fluorinated monoclinic ZrO2(-111) surface at a F coverage of 18.0 nm⁻², ligand transfer F* + GeCl4 → Cl* + GeFCl3, which hands Cl to a top Zr atom (originally bonded to 5 F and 3 O), 1.33 nm² cell; ωB97M-V//r2SCAN+rVV10 (remark: r2SCAN+rVV10 missed its lab check on barriers; a higher saddle may lie on the way; the starting site has a lower form; the surface is metastable, as it has a lower form); ΔE‡ relative to the adsorbed state 0.79 eV; transition-state energy relative to the separated reactants 0.26 eV; backward barrier from the adsorbed product state 0.08 eV; overall activation energy with desorption included, taken as the largest climb from any state to a later one 1.02 eV
bismuth-doped Hf0.5Zr0.5O2 in the polar Pca2_1 phase, Bi on 12.5% of cation sites with compensating V_O on 3.12% of O sites, stress-free, one quasi-random Hf14Zr14Bi4O62 cell, single domain, axis 1 the long one and 3 along the polarization as counted from fluorite; r2SCAN+rVV10; e33^clamped-ion 0.63 C/m2; internal-strain contribution to the piezoelectric constant e33 -2.31 C/m2; clamped-ion elastic modulus C33 403 GPa
Mo(110) (clean surface), reaction Mo(CO)6 → Mo(CO)5* + CO* at a full inhibitor layer of 1-hexyne (bound by BuCCH → C6H9* + ½ H2; 5.9 per nm²), 1.54 nm² cell, gas at 10 Pa; transition-state theory on r2SCAN+rVV10 (remark: not checked against measurements; from a constrained structure, not a true saddle; with estimated vibrations); Arrhenius activation energy for reaction from the adsorbed state (250 °C) 5.64 eV; log10(A / s⁻¹) for the reaction from the adsorbed state at 250 °C 9.0; log10(k/s⁻¹) from the adsorbed state at 250 °C -45.4; lg of the reactive collision probability at the surface at 250 °C -59.5
Zn on Mo's site in free-standing monolayer 2H-MoSe2; dielectric-dependent range-separated hybrid r2SCAN (remark: the defect holds the carrier little better than the perfect sheet does; such values missed their lab check); E(-/2-) - E_VBM 2.31 eV; E_CBM - E(-/2-) 0.12 eV; ε(-1/-2) − E_vac -3.67 eV
ZrCo2Si2 in No. 139; DFT (r2SCAN) (remark: not checked against measurements); Sharvin conductance per unit area through the (001) plane 0.734 ×10¹⁵ S/m²; Sharvin conductance per unit area through the (100) plane 0.497 ×10¹⁵ S/m²; Sharvin conductance per unit area through the (110) plane 0.481 ×10¹⁵ S/m²; Sharvin conductance per unit area through the (101) plane 0.535 ×10¹⁵ S/m²; Sharvin conductance per unit area through the (111) plane 0.509 ×10¹⁵ S/m²; ⟨G/A⟩ in the ballistic limit, averaged over all plane normals 0.585 ×10¹⁵ S/m²
Σ99 (771)[1-10] symmetric tilt grain boundary in fcc Au; LAK + Landauer transport (remark: the same calculation in r2SCAN missed its lab check; a lower structure may exist; may depend on the cell's size); specific resistance 0.106 fΩ m²; electron reflection coefficient R (mean) 8.70 %; Landauer–Büttiker conductance per unit area 0.8238 ×10¹⁵ S/m²
AlN(10-10) passivated with one NH2 group on every outermost Al and one H atom on every outermost N, band of the Al-N stretch of NH2 bonded to Al (mixed with the motion of the slab's own bonds; the lower in wavenumber of 2 such; 2 modes per cell) at the reacting site before the step N-H* + MoO2Cl2 → N-MoO2Cl* + HCl, 0.9 nm² cell; r2SCAN+rVV10 (remark: not checked against measurements); IR band intensity per simulation cell (electric field along the surface normal) 1.8 km/mol
initially bare Ru(0001), then modified (added O: 4.0 per nm²), recoil ejection of O from the surface, kick along the outward normal to the O atom, which has 3 O-Ru bonds to the surface and is outermost, 0.76 nm² cell at 0 K; DFT (r2SCAN); mean length of its O-Ru bonds to the surface (before the kick) 2.01 Å; Bader charge on the kicked O atom before the kick -0.87 e; average Bader charge on the bonded Ru neighbours prior to recoil 0.23 e
the gas-phase dissociative electron attachment e⁻ + SiH3(nBu) → SiH3⁻ + nBu; ωB97M-V//ωB97X-D3(BJ) (remark: not checked against measurements); thermochemical threshold at 0 K 2.21 eV
WOF3 on W(110); optB88-vdW//rev-vdW-DF2 (remark: the same calculation in rev-vdW-DF2 missed its lab check on binding energies); Gibbs free energy change on adsorption (harmonic) at 200 °C and 10 Pa -3.07 eV; Gibbs free energy change on adsorption (harmonic) at 300 °C and 10 Pa -2.76 eV; Gibbs free energy change on adsorption (harmonic) at 400 °C and 10 Pa -2.46 eV
product complex of the gas-phase reaction Al(CH3CH(CH3)O)(CH3)2 + SiF(OSiH3)3 → Al(CH3)2F + Si(OSiH3)3(OCH(CH3)2), singlet; second reactant: a molecular model of a fluoride; surface modeled: silica; PW6B95-D3(BJ)//ωB97X-D3(BJ) (remark: not checked against measurements); H_rel (298 K, separated reactants as zero) -136.2 kJ/mol
formation of SiH3(NH2) and Si(OH)(NH2)(SiH3)2 from Si(NH2)(SiH3)2(NHSiH3) and H2O in aqueous solution, undissociated molecules at 1 mol/L in pure water, no explicit solvent; ωB97M-V/C-PCM//B3LYP-D4 (remark: checked against only a few measurements); ΔrG(25 °C) -40.4 kJ/mol
reaction CoCp(CO)2(g) + 3 SiH2Cl2(g) → CoSi2(s) + SiCl2(g) + 5/2 C2H2(g) + 2 CO(g) + H2(g) + 4 HCl(g); rev-vdW-DF2 (remark: this method missed its lab check, putting depositions too far uphill); reaction energy (electronic) 9.79 eV; ΔG_rxn (200 °C, each gas at 1 bar) 4.94 eV; ΔG_rxn (300 °C, each gas at 1 bar) 4.03 eV; ΔG_rxn (400 °C, each gas at 1 bar) 3.11 eV
HfZrO4 in Pc, interstitial H next to interstitial O, polar orthorhombic phase, Hf and Zr in alternate (001) planes, charge 0, spin 1/2, about C1 symmetry, nucleus: Hf with 8 O at 2.10 to 2.64 Å, 2.13 Å from the atom with the most spin; PBEsol on HSE06 geometries (remark: this charge is never the stable one; the isotropic part lacks core polarization); isotropic component of the ¹⁷⁷Hf hyperfine tensor -10.6 MHz; b(¹⁷⁷Hf) in A∥ = a + 2b 0.60 MHz
Ge–O bond scission in Ge(OH)3-OGeH3, a molecular model of GeO2, via acidic hydrolysis with H3O⁺ in water, 3 further explicit waters, etchant at 1 mol/L, associative path; B3LYP-D4/C-PCM (remark: this method missed its lab check; probably too high, as the hydronium must stay beside the bond); G(top) − G(bottom) at 25 °C for the two points that set the ωB97M-V barrier 55.6 kJ/mol
the gas-phase reaction AlMe(NH2)2 → AlMe(NH2) + NH2; a collision-limit estimate on PBE0-D3(BJ) (remark: not checked against measurements); log10 of an upper bound on the high-pressure rate constant in s⁻¹ at 200 °C -28.9; log10 of an upper bound on the high-pressure rate constant in s⁻¹ at 300 °C -20.7; log10 of an upper bound on the high-pressure rate constant in s⁻¹ at 400 °C -14.9
antipolar Pbca phase of HfO2 with Bi substituted on 6.25% of the cation sites and 1.56% of the O sites vacant for charge compensation, stress-free, one quasi-random Hf30Bi2O63 cell; DFT (r2SCAN) (remark: not checked against measurements); min(apc, bpc, cpc) 5.022 angstrom; intermediate edge length of the pseudocubic cell 5.099 angstrom; longest pseudocubic axis 5.259 angstrom
pentatitanium trisilicide (Ti5Si3) in No. 193, Si-site Co; optB86b-vdW on r2SCAN geometries (remark: not checked against measurements); solution energy of Co relative to bulk Co and bulk Si 1.86 eV
second transition state in the aqueous cleavage of the Ti-N bond of Ti(OH)3-NHTi(OH)3 (a cluster model of the oxidised surface of a nitride of Ti) by HO2⁻ (keeping its O-O bond), 3 further explicit waters, etchant at 1 mol/L, a path on which the metal first binds the new group; at this point: 2 H transfers; ωB97M-V/SMD//B3LYP-D4; Wiberg bond index of the Ti–N bond to the leaving group 0.40; intrinsic atomic orbital (IAO) charge on the Ti center 1.37 e; leaving-nitrogen IAO charge -0.96 e
aluminum-doped germanium (Fd-3m) with a substitutional dopant concentration of 3.4×10²⁰ cm⁻³ (0.781 at.%), periodic array of neutral dopants, at the undoped r2SCAN lattice, no spin-orbit coupling, conduction band edge taken at L; DFT (r2SCAN) (remark: not checked against measurements); hole–dopant scattering potential (rms matrix element × cell volume) for states 0.48 Å⁻¹ apart and 0.28 eV from the band edge 43 eV Å³
H-passivated GaP(001) with a 2×2 reconstruction, reaction InCH3(g) + H* → InH(CH3)* (insertion in a surface bond) at a surface P atom, one H on each dimer, 1.18 nm² cell; transition-state theory on RPBE//r2SCAN+rVV10 (remark: not checked against measurements); log₁₀ of the rate of crossing the barrier from the gas, per free site, in s⁻¹, at p = 1 Torr and T = 400 °C -1.1; log₁₀ of the rate of crossing the barrier from the gas, per free site, in s⁻¹, at p = 1 Torr and T = 550 °C -0.3; log₁₀ of the rate of crossing the barrier from the gas, per free site, in s⁻¹, at p = 1 Torr and T = 700 °C 0.2
gas-phase reaction Ru(EtCp)2 + C6H5OH → Ru(OC6H5)(EtCp) + EtCpH, second reactant: a molecular model of a phenolic hydroxyl; surface modeled: an oxidised carbon mask, or a resist; EtCpH: 1-ethylcyclopentadiene; PBE0-D3(BJ)//ωB97X-D3(BJ) (remark: not checked against measurements; the new group bends back onto the metal, which a surface may not allow); enthalpy of reaction at 298 K 224.8 kJ/mol
clean (110)-oriented RuAl surface, surface Al atom (bonded to 6 Ru and 2 Al, and to O of the adsorbate; 0.1 Å above the adsorbate-free surface's top heavy atom) beside intact adsorbed AlMe2(OiPr), coverage 1.00 per nm²; PBEsol ΔSCF on r2SCAN+rVV10 geometries (remark: its lab check passed, but had no case like this; its calibration, in a metal, may not carry over; at best metastable, as a reacted form is lower); Al 2p3/2 BE (vs. EF, one-point calibration to experiment) 72.34 eV
Cl⁻ + WF2Cl3⁺ ion-pair channel of gas-phase WF2Cl4 under electron impact; ωB97M-V//ωB97X-D3(BJ) (remark: not checked against measurements); thermochemical threshold at 0 K 7.42 eV
Si4O5N2 in the amorphous state, one N2 molecule, at one cell's lowest site, centred 3.17 Å from the nearest atom of the undisturbed glass, closest contact N to O 3.05 Å; PBE0-D3(BJ) on r2SCAN+rVV10 geometries (remark: not checked against measurements; a learned potential made the glass); E_sol (vs. free gas, < 0 if bound) -0.29 eV
scandium trialuminide (Al3Sc) in No. 221, substitutional Zr on the Sc sublattice at an anti-phase boundary on (111), with a shift of 1/2[1-10]; RPBE on r2SCAN geometries (remark: not checked against measurements); ΔE_seg (site adjacent to the fault plane, nearest position, negative = segregation favored) -0.071 eV
hydrogen-terminated germanium (111) with one Ge-H bond per top-layer atom, etch step (*Ge)3GeH + HBr(g) → (*Ge)3GeBr + H2(g) (HBr replacing H), 1.25 nm² cell; r2SCAN+rVV10; ΔE_ZPE, adsorbed reactant to TS -0.03 eV; transition-state ZPVE relative to that of the separated reactants -0.01 eV; ZPE correction to the reactant adsorption energy 0.02 eV; ZPE contribution to the overall reaction energy (reactants and products both separated) -0.07 eV
restructured amorphous Al2O3 surface bearing OH groups following uptake of 5.4 HF per nm², 1.11 nm² cell; r2SCAN+rVV10 (remark: a rebuilt layer, which a real surface needn't reach; from a provisional projection; one patch of a glass that a learned potential made); back-bond strength as mean ICOHP before modification, Al–O bonds that stay intact at surface Al bonding to 1 added F -5.23 eV; back-bond strength as mean ICOHP after modification, intact Al–O bonds of surface Al bonded to 1 added F -5.04 eV
Cl atom elimination from BCl2(OH2) upon gas-phase electron capture to leave the BCl(OH2)⁻ anion; PBE0-D3(BJ)//ωB97X-D3(BJ) (remark: not checked against measurements); thermochemical threshold at 0 K 3.43 eV
two-atom system of uncharged C and Te in free space, lowest electronic state found, head-on collision, by centre-of-mass energy; scalar-relativistic PBE0 (remark: not checked against measurements); r_min(E = 1 eV) 1.467 angstrom; r_min(E = 3 eV) 1.421 angstrom; r_min(E = 10 eV) 1.310 angstrom; r_min(E = 30 eV) 1.139 angstrom; r_min(E = 100 eV) 0.883 angstrom; r_min(E = 300 eV) 0.649 angstrom
Si vacancy near the SiO2/Si(110) interface, 4.7 Å into the Si from interface 1, at a site bonded to 4 Si; hybrid DFT (HSE06) (remark: one site in one model; this method missed its lab check); Hubbard U of the defect level, U_eff, with q = -1 as the middle charge state 0.28 eV
4H-silicon carbide, Cl-vacancy pair (Cl_C–V_Si), 4H polytype, charge +2, spin 3/2, on the hexagonal site of Si and the quasi-cubic site of C, about Cs symmetry; hybrid DFT (HSE06) (remark: a state with opposed spins is lower; the ground state is unsure); integrated spin density summed over all C sites 2.78 electrons; integrated spin density summed over all Cl sites 0.06 electrons; integrated spin density summed over all Si sites 0.16 electrons